Computed values

Compound  Space group  Case  Method  Remark  Result
cinnabar (mercury sulfide)  No. 154  F incorporated on the S sublattice, in the growth that favours it most  r2SCAN+rVV10 with HSE06 band edges  -  formation energy ΔE_f with the Fermi level at the center of the bandgap 0.75 eV
delta-AuSn  No. 194  (10-11) facet, terminated by half a layer of Au over Sn  r2SCAN meta-GGA  -  surface energy γ 0.65 J m⁻²
VCr2AlB4 (vanadium chromium aluminum boride)  No. 47  (001) facet, terminated by half a layer of Al over Cr  r2SCAN meta-GGA  -  WF 4.20 eV
Ba4Ga2O7  P21/c  K on Ba's site, site 4e at 0.25 0.55 0.79  r2SCAN with HSE06 band edges  further charges may be stable  free-to-bound emission linewidth at 300 K (electron capture in charge state 0) 0.63 eV